Calculated properties

crystal; space group; case; method; lattice thermal conductivity along the a axis [W/mK]; lattice thermal conductivity κl in the b direction [W/mK]; lattice thermal conductivity κl in the c direction [W/mK]
Sr2GeO4; I4/mmm; T/K = 300; r2SCAN; 10; 10; 8.4